r2SCAN gives GaIrNi2 (P4/mmm) a N(E_F) of 0.69 per eV per atom. r2SCAN gives Al2AgTa (P4/mmm) a N(E_F) of 0.24 per eV per atom. r2SCAN predicts that Cu8ZnAl4 (Pmm2) has a N(E_F) of 0.23 per eV per atom. r2SCAN gives Co12Ce2P7 (P-6) a N(E_F) of 0.43 per eV per atom. r2SCAN predicts that RuNiCr (P21/m) has a N(E_F) of 0.86 per eV per atom. r2SCAN gives GaIn6Ca2 (Cmmm) a N(E_F) of 0.45 per eV per atom. r2SCAN+rVV10 gives InBaAs (Pnma) a N(E_F) of 0.078 per eV per atom. r2SCAN+rVV10 gives Y6Sb5Se (C2/m) a N(E_F) of 0.19 per eV per atom. r2SCAN predicts that GaAu2Mg8 (C2/m) has a N(E_F) of 0.30 per eV per atom. r2SCAN gives Ru2VP (Cmcm) a N(E_F) of 0.59 per eV per atom. r2SCAN gives Fe2AuAl (I4/mmm) a N(E_F) of 0.37 per eV per atom. r2SCAN+rVV10 gives TaFeTe4 (C2/m) a N(E_F) of 0.23 per eV per atom. r2SCAN predicts that In2Au8Ca (C2/m) has a N(E_F) of 0.25 per eV per atom. r2SCAN predicts that LaFeSn2 (P-1) has a N(E_F) of 0.38 per eV per atom. r2SCAN predicts that V2NiRh (I4/mmm) has a N(E_F) of 0.91 per eV per atom. r2SCAN predicts that Au2Pd3Ti3 (P4/mmm) has a N(E_F) of 0.71 per eV per atom. r2SCAN gives YFe4Ni8 (I4/mmm) a N(E_F) of 0.96 per eV per atom. r2SCAN gives Sn3Pd12Mo (P4/mmm) a N(E_F) of 0.33 per eV per atom. r2SCAN gives Tl3Eu (Pm-3m) a N(E_F) of 0.75 per eV per atom. r2SCAN gives Y2Cu4Zn3Al (P-4m2) a N(E_F) of 0.52 per eV per atom. r2SCAN gives Sc2Ru5GeSi2 (P4/mbm) a N(E_F) of 0.43 per eV per atom. r2SCAN predicts that YRhB4 (I4/mmm) has a N(E_F) of 0.17 per eV per atom. r2SCAN predicts that Zr5Ge3O (P63/mcm) has a N(E_F) of 0.46 per eV per atom. r2SCAN gives Pd3PtAg2 (P21/m) a N(E_F) of 0.93 per eV per atom. r2SCAN gives Pt3Nb5 (Cmmm) a N(E_F) of 0.70 per eV per atom. r2SCAN gives ZnIr3Ca2 (R-3m) a N(E_F) of 0.65 per eV per atom. r2SCAN+U predicts that NiHg2PoO6 (R-3) has a N(E_F) of 0.020 per eV per atom. r2SCAN+U gives CrCu2Tl3F9 (C2/m) a N(E_F) of 0.082 per eV per atom. r2SCAN predicts that In5FeZr (P4/mmm) has a N(E_F) of 0.41 per eV per atom. r2SCAN predicts that AlGa4Au3Y2 (P-4m2) has a N(E_F) of 0.35 per eV per atom. r2SCAN gives Sc2NiPd (P4/mmm) a N(E_F) of 0.63 per eV per atom. r2SCAN gives MgCa2Si2 (P4/mbm) a N(E_F) of 0.46 per eV per atom.